Compound; Symmetry; Case; Method; Result
orthorhombic niobium titanium vanadium oxide (Nb2TiVO8); Imm2, No. 44; sulfur on the oxygen site (S_O) (site 1 of 4), 1 in 24; mBEEF; "density of states within about 0.4 eV of the Fermi level 0.260 states/eV per atom; spin polarisation near the Fermi level 73.05 %; net spin moment of the cell 9 μB; largest spin moment on one atom 2.281 μB"
tetragonal Pt4GeSi; P4/mmm, No. 123; -; DFT-LDA; density of states within about 0.4 eV of the Fermi level 0.271 states/eV per atom